First-principles data

Compound	Space group	Case	Theory	Result
(110) TiNiAg surface	No. 107	13.4 Å film	r2SCAN	density of states within about 0.2 eV of the Fermi level 0.548 states/eV per atom
Sn₃AsTe₂	No. 12	-	PET-OMat-S (machine-learned potential)	volume 29.7 Å³/atom
BaSrCu₃O₅	No. 38	-	r2SCAN	calculated band gap 0.00 eV
SrNb₂O₆	No. 162	-	PBEsol	bulk modulus 101 GPa